DFT results

compound  space group  functional  remark  result
Ga4AlP5  I-4m2  MACE-MPA-0+D3(BJ) (machine-learned potential)  -  stiffness matrix element C44 53.22 GPa
Al7As3P4  R3m, rhombohedral  SevenNet-l3i5 (machine-learned potential)  -  stiffness matrix element C44 31.58 GPa
In2Te5  I4/m  PET-OMat-S (machine-learned potential)  -  stiffness matrix element C44 16.23 GPa; max. Γ phonon freq. (computed cell) 178.7 cm⁻¹; ν_H 0.138; aggregate compressional wave velocity V_P 2.470 km s⁻¹; transverse elastic wave velocity in the polycrystal 1.601 km s⁻¹; θ_D from elastic constants 157.0 K
ScBi2FeO6  R3  DFT (PBEsol)  not the ground state  stiffness matrix element C44 39.86 GPa; largest atomic spin magnetic moment 3.682 μ_B; ν_H 0.327; aggregate compressional wave velocity V_P 4.607 km s⁻¹; transverse elastic wave velocity in the polycrystal 2.334 km s⁻¹; θ_D from elastic constants 332.0 K
CoCuSi4  R-3m, rhombohedral  PET-OMat-S (machine-learned potential)  -  stiffness matrix element C44 41.85 GPa
Zr3CN  R3c  PET-OMat-S (machine-learned potential)  -  stiffness matrix element C44 94.92 GPa
As2CoLi2Mn  P-4m2, tetragonal  PET-OMat-S (machine-learned potential)  -  stiffness matrix element C44 25.68 GPa; ν_H 0.263; aggregate compressional wave velocity V_P 4.525 km s⁻¹; transverse elastic wave velocity in the polycrystal 2.564 km s⁻¹; θ_D from elastic constants 346.0 K
In2AsP  P3m1  GFN1-xTB (tight binding)  -  stiffness matrix element C44 14.96 GPa; ν_H 0.354; aggregate compressional wave velocity V_P 4.115 km s⁻¹; transverse elastic wave velocity in the polycrystal 1.954 km s⁻¹; θ_D from elastic constants 217.5 K
1T-hafnium disulfide  P-3m1, trigonal  PET-OMat-S+D3(BJ) (machine-learned potential)  -  stiffness matrix element C44 14.24 GPa; ν_H 0.219
Ge2MgO6Zn  R3, rhombohedral  MACE-MPA-0 (machine-learned potential)  -  stiffness matrix element C44 48.72 GPa; ν_H 0.302; aggregate compressional wave velocity V_P 6.896 km s⁻¹; transverse elastic wave velocity in the polycrystal 3.675 km s⁻¹; θ_D from elastic constants 563.5 K
Hg3S2Te2Zn  P3m1, trigonal  SevenNet-0 (machine-learned potential)  -  stiffness matrix element C44 8.46 GPa; max. Γ phonon freq. (computed cell) 250.7 cm⁻¹
ordered Sn0.5Si0.4Ge0.1  R3m, rhombohedral  PET-OMat-S (machine-learned potential)  -  stiffness matrix element C44 24.47 GPa; max. Γ phonon freq. (computed cell) 355.1 cm⁻¹; alloy formation enthalpy from the R3m parent compounds SnGe and SnSi 8.719 meV/atom
thorite (thorium silicate)  -  MACE-MPA-0 (machine-learned potential)  -  stiffness matrix element C44 57.00 GPa; ν_H 0.328; aggregate compressional wave velocity V_P 6.048 km s⁻¹; transverse elastic wave velocity in the polycrystal 3.061 km s⁻¹; θ_D from elastic constants 426.1 K
ordered GeTe0.25Se0.75  R3m, rhombohedral  DFT (r2SCAN)  doubtful: it relaxed to a cell whose proportions differ from the given one's by over 8%  stiffness matrix element C44 28.60 GPa; max. Γ phonon freq. (computed cell) 188.7 cm⁻¹; alloy formation enthalpy from the R3m parent compounds GeTe and GeSe 14.92 meV/atom; ν_H 0.245; aggregate compressional wave velocity V_P 3.337 km s⁻¹; transverse elastic wave velocity in the polycrystal 1.940 km s⁻¹
Bi2LuPt2Sc  R3m, rhombohedral  PET-OMAD-S (machine-learned potential)  -  stiffness matrix element C44 43.44 GPa; ν_H 0.303; aggregate compressional wave velocity V_P 3.601 km s⁻¹; transverse elastic wave velocity in the polycrystal 1.915 km s⁻¹; θ_D from elastic constants 223.8 K
Al4AsGa4Sb7  R3m, rhombohedral  PET-MAD-S 1.6 (machine-learned potential)  -  stiffness matrix element C44 25.32 GPa; max. Γ phonon freq. (computed cell) 330.4 cm⁻¹; alloy formation enthalpy from the R3m parent compounds GaAlSb2 and GaAlAs2 7.854 meV/atom; ν_H 0.268; Vickers hardness (empirical model) 4.331 GPa; aggregate compressional wave velocity V_P 4.336 km s⁻¹